interstitial H near the interface of amorphous Al2O3 on ZnO(11-20) (z = 1.9 Å into a-Al2O3 (z = 0 at interface 1), nearest bonded atoms 1 O at q = +1 and 1 Al at q = -1) was studied in r2SCAN meta-GGA (remark: one site in one model; shallow levels aren't counted), where its stable charge across the gap of ZnO equals 1 e.